## Ir2HfIn (I4/mmm)
r²SCAN results
density: 16.70 g/cm³
energy above competing phases: -12 meV/atom
cohesive energy: 6.51 eV/atom
states at Fermi level: 0.21 per eV per atom

## As12Co4Cs (Im-3, no. 204)
r²SCAN results
density: 7.15 g/cm³
cohesive energy: 3.41 eV/atom
states at Fermi level: 0.23 per eV per atom

## B2GeO4 (Pbcn, no. 60)
r²SCAN results
density: 3.44 g/cm³
energy above competing phases: 107 meV/atom
cohesive energy: 6.05 eV/atom

## RhSn11Ge3SbO32 (Fmm2)
r²SCAN results
density: 6.83 g/cm³
energy above competing phases: 31 meV/atom
cohesive energy: 4.81 eV/atom

## chalcopyrite BeSiAs2 (I-42d)
r²SCAN results
density: 4.09 g/cm³
energy above competing phases: -116 meV/atom
cohesive energy: 3.84 eV/atom

## GaMo5 (P-3m1, no. 164)
r²SCAN results
density: 9.87 g/cm³
energy above competing phases: 128 meV/atom
cohesive energy: 5.15 eV/atom
states at Fermi level: 0.59 per eV per atom

## HfNb15O80V15W (Pm, no. 6)
r²SCAN results
density: 3.40 g/cm³
energy above competing phases: 16 meV/atom
cohesive energy: 6.34 eV/atom

## Ba2N8Zr5 (Cm, no. 8)
r²SCAN results
density: 5.99 g/cm³
energy above competing phases: 74 meV/atom
cohesive energy: 6.30 eV/atom

## Al11Mg4O20 (R-3m, no. 166)
r²SCAN results
density: 3.59 g/cm³
energy above competing phases: 57 meV/atom
cohesive energy: 6.12 eV/atom

## Ag3Te4V (P-43m, no. 215)
r²SCAN results
density: 5.59 g/cm³
energy above competing phases: 55 meV/atom
cohesive energy: 3.00 eV/atom

## CuPaO3 (C2/m)
r²SCAN results
density: 6.52 g/cm³
energy above competing phases: 131 meV/atom
cohesive energy: 6.48 eV/atom

## KLa2NaO8V2 (P4mm, no. 99)
r²SCAN results
density: 5.03 g/cm³
energy above competing phases: 47 meV/atom
cohesive energy: 5.94 eV/atom

## α-lead dioxide (Pbcn, no. 60)
r²SCAN results
density: 9.66 g/cm³
energy above competing phases: -44 meV/atom
cohesive energy: 3.80 eV/atom
states at Fermi level: 0.02 per eV per atom
measured: density = 9.75 g/cm³ (α (columbite type)); PbO2 (P42/mnm): cohesive energy = 3.34 eV per atom (heats of formation)

## defect chalcopyrite Al2CdTe4
r²SCAN+rVV10 results
density: 4.97 g/cm³
energy above competing phases: -26 meV/atom
cohesive energy: 3.25 eV/atom
measured: density = 5.1 g/cm³ (defect chalcopyrite (uncertain))

## AgCsSn (P4/nmm, no. 129)
r²SCAN+rVV10 results
density: 5.66 g/cm³
energy above competing phases: 203 meV/atom
cohesive energy: 2.56 eV/atom
states at Fermi level: 0.80 per eV per atom

## CsBi2CuSe4 (Cmc21)
r²SCAN+rVV10 results
density: 6.67 g/cm³
energy above competing phases: 24 meV/atom
cohesive energy: 3.23 eV/atom

## Tl2Sr12Zn25O39 (P1), no spin
HSE results
density: 6.27 g/cm³

## indium phosphate (Pnma, no. 62)
r²SCAN results
density: 4.57 g/cm³
energy above competing phases: 16 meV/atom
cohesive energy: 5.09 eV/atom
measured: InPO4 (orthorhombic, Cmcm): density = 4.91 g/cm³ (calculated from lattice parameters)

## Cu2FNb7O20Tc (Cm, no. 8)
r²SCAN results
density: 5.90 g/cm³
energy above competing phases: 69 meV/atom
cohesive energy: 6.27 eV/atom

## stannite Cu2HgSiTe4 (I-42m, no. 121)
r²SCAN results
density: 6.42 g/cm³
energy above competing phases: -2 meV/atom
cohesive energy: 2.90 eV/atom
measured: density = 6.5416 g/cm³ (tetragonal, calculated from X-ray cell)

## Cu18MnIn9Ga7HfO36 (P3m1)
r²SCAN results
density: 6.40 g/cm³
energy above competing phases: 79 meV/atom
cohesive energy: 4.53 eV/atom

## GaHf3Os4 (Im-3m, no. 229)
r²SCAN results
density: 17.49 g/cm³
energy above competing phases: 62 meV/atom
cohesive energy: 7.37 eV/atom
states at Fermi level: 0.37 per eV per atom

## C13Ta15 (R-3m, no. 166)
r²SCAN results
density: 14.56 g/cm³
energy above competing phases: 14 meV/atom
cohesive energy: 8.49 eV/atom
states at Fermi level: 0.29 per eV per atom

## AgMgPS4 (Pna2_1, no. 33)
r²SCAN+rVV10 results
density: 3.21 g/cm³
energy above competing phases: 56 meV/atom
cohesive energy: 3.61 eV/atom